Computed values

compound & space group & method & min. optical phonon freq. at Γ (imag. as negative) [cm^-1] \\
\hline
KNa2PS4 & I-42m & DFT-PBEsol & 63.55 \\